formula, functional, average DOS within approximately ±0.4 eV of the Fermi level [states/eV per atom]
pyrochlore Ru2Cd2O7, PBEsol, 0.645